r²SCAN+rVV10 predicts that Ba2Pt [P-3m1] has an ω_p of 2.60 eV, a root mean square (RMS) electron velocity on the Fermi surface of 5.00 ×10⁵ m/s, a ρ_0λ product of 37.4 ×10⁻¹⁶ Ω m², a lowest plasma frequency ω_p of 2.45 eV, a largest principal plasma frequency of 2.67 eV and a product of resistivity and electron mean free path along the most favourable axis of 37.3 ×10⁻¹⁶ Ω m². DFT-r2SCAN gives CaMgPd5P2 [P4/mmm] an ω_p of 3.15 eV, a root mean square (RMS) electron velocity on the Fermi surface of 5.12 ×10⁵ m/s, a ρ_0λ product of 28.7 ×10⁻¹⁶ Ω m², a lowest plasma frequency ω_p of 3.06 eV, a largest principal plasma frequency of 3.31 eV and a product of resistivity and electron mean free path along the most favourable axis of 28.2 ×10⁻¹⁶ Ω m². DFT-r2SCAN predicts that SrZn2Si2 [I4/mmm] has an ω_p of 4.09 eV, a root mean square (RMS) electron velocity on the Fermi surface of 9.11 ×10⁵ m/s, a ρ_0λ product of 27.6 ×10⁻¹⁶ Ω m², a lowest plasma frequency ω_p of 3.30 eV, a largest principal plasma frequency of 4.43 eV and a product of resistivity and electron mean free path along the most favourable axis of 24.6 ×10⁻¹⁶ Ω m². DFT-r2SCAN gives Zr3Fe5Co3Al [R3m] an ω_p of 2.62 eV, a root mean square (RMS) electron velocity on the Fermi surface of 2.26 ×10⁵ m/s, a ρ_0λ product of 19.6 ×10⁻¹⁶ Ω m², a lowest plasma frequency ω_p of 2.61 eV, a largest principal plasma frequency of 2.65 eV and a product of resistivity and electron mean free path along the most favourable axis of 19.6 ×10⁻¹⁶ Ω m². DFT-r2SCAN gives L21 Co2HfSn an ω_p of 3.28 eV, a root mean square (RMS) electron velocity on the Fermi surface of 5.96 ×10⁵ m/s, a ρ_0λ product of 27.8 ×10⁻¹⁶ Ω m² and a degree of transport spin polarisation of 100 %. DFT-r2SCAN gives Ta3Ga [I-4] an ω_p of 1.70 eV, a root mean square (RMS) electron velocity on the Fermi surface of 1.64 ×10⁵ m/s, a ρ_0λ product of 29.7 ×10⁻¹⁶ Ω m², a lowest plasma frequency ω_p of 1.64 eV, a largest principal plasma frequency of 1.82 eV and a product of resistivity and electron mean free path along the most favourable axis of 27.2 ×10⁻¹⁶ Ω m². DFT-r2SCAN predicts that LaMgGa [Pnma] has an ω_p of 1.57 eV, a root mean square (RMS) electron velocity on the Fermi surface of 2.68 ×10⁵ m/s, a ρ_0λ product of 61.2 ×10⁻¹⁶ Ω m², a lowest plasma frequency ω_p of 1.36 eV, a largest principal plasma frequency of 1.90 eV and a product of resistivity and electron mean free path along the most favourable axis of 43.7 ×10⁻¹⁶ Ω m². DFT-r2SCAN gives LiYbGaF6 [P-31c] an ω_p of 1.01 eV, a root mean square (RMS) electron velocity on the Fermi surface of 1.28 ×10⁵ m/s, a ρ_0λ product of 180 ×10⁻¹⁶ Ω m², a lowest plasma frequency ω_p of 1.00 eV, a largest principal plasma frequency of 1.02 eV and a product of resistivity and electron mean free path along the most favourable axis of 173 ×10⁻¹⁶ Ω m². DFT-r2SCAN predicts that Y4GaSb [C2/c] has an ω_p of 1.90 eV, a root mean square (RMS) electron velocity on the Fermi surface of 2.48 ×10⁵ m/s, a ρ_0λ product of 37.8 ×10⁻¹⁶ Ω m², a lowest plasma frequency ω_p of 1.32 eV, a largest principal plasma frequency of 2.41 eV and a product of resistivity and electron mean free path along the most favourable axis of 28.5 ×10⁻¹⁶ Ω m². r²SCAN+rVV10 gives Bi5Sb3 [Cm] an ω_p of 0.89 eV, a root mean square (RMS) electron velocity on the Fermi surface of 4.74 ×10⁵ m/s, a ρ_0λ product of 317 ×10⁻¹⁶ Ω m², a lowest plasma frequency ω_p of 0.84 eV, a largest principal plasma frequency of 0.98 eV and a product of resistivity and electron mean free path along the most favourable axis of 262 ×10⁻¹⁶ Ω m². DFT-r2SCAN gives ScZr4Rh [C2/m] an ω_p of 2.61 eV, a root mean square (RMS) electron velocity on the Fermi surface of 2.74 ×10⁵ m/s, a ρ_0λ product of 22.1 ×10⁻¹⁶ Ω m², a lowest plasma frequency ω_p of 2.35 eV, a largest principal plasma frequency of 2.93 eV and a product of resistivity and electron mean free path along the most favourable axis of 17.4 ×10⁻¹⁶ Ω m². DFT-r2SCAN predicts that ScHfPd2 [P4/mmm] has an ω_p of 6.16 eV, a root mean square (RMS) electron velocity on the Fermi surface of 5.74 ×10⁵ m/s, a ρ_0λ product of 7.73 ×10⁻¹⁶ Ω m², a lowest plasma frequency ω_p of 6.03 eV, a largest principal plasma frequency of 6.40 eV and a product of resistivity and electron mean free path along the most favourable axis of 7.54 ×10⁻¹⁶ Ω m².